* Cu₂YLaO₄ (space group P2/m): r²SCAN (remark: doubtful) hole effective mass (harmonic mean over directions) 1.957 m₀